Computed values

* MgCdZn2TeSe3 (space group Cm, No. 8): r²SCAN V/N 26.5 A^3/atom
* Ga6P5As (space group P-4m2, No. 115): r²SCAN V/N 20.6 A^3/atom